DFT results

r2SCAN predicts that Sc2Si [I4/mcm] has a mean atomic volume of 20.3 Å3/atom.